Formula	Space group	experiment	Theory	Remark	Formation energy [eV per atom]
Zr₂CN	No. 123	-	PET-MAD-S 1.6 (machine-learned potential)	-	-1.57
Cd₆SeSTe₄	No. 8	-	LDA	doubtful: it includes the strain energy of another functional's geometry	-0.40
Ge2Bi2SeTe4	Cm	-	PET-OMat-S (machine-learned potential)	-	-0.13
A15 trichromium silicide	-	formation enthalpy = -30 kcal/mol (298 K)	MACE-MPA-0 (machine-learned potential)	-	-0.33
Pd2As	P-62m	-	r²SCAN	-	-0.37
ordered Hf₀.₅Zr₀.₅GeO₄	No. 119	-	r²SCAN	doubtful: it includes the strain energy of another functional's geometry	-2.82
Ta₃B₂	No. 127	-	LDA	doubtful: it includes the strain energy of another functional's geometry	-0.69
Sn₃PbSe₃S	No. 123	-	vdW-DF2	-	-0.62
Y₂LuScTa₄O₁₆	No. 5	-	PBE	doubtful: it includes the strain energy of another functional's geometry	-3.25
FeNi₃B₄	No. 6	-	PET-OMat-S (machine-learned potential)	-	-0.27
Na3LiNb4O12	R3	-	PBEsol	-	-2.61
Pt₃IrSi₄	No. 8	-	MS2	doubtful: it includes the strain energy of another functional's geometry	-0.59
Si4C2SnGe	I-4	-	PBE	doubtful: it includes the strain energy of another functional's geometry	0.26
W₂MoS₃Se₃	No. 8	-	PBE	doubtful: it includes the strain energy of another functional's geometry	-0.70
ordered LiAl₀.₇₅Ga₀.₂₅C	No. 215	-	r2SCAN+D3(BJ)	-	-0.17
InGaO₃	No. 8	-	PBEsol	-	-1.72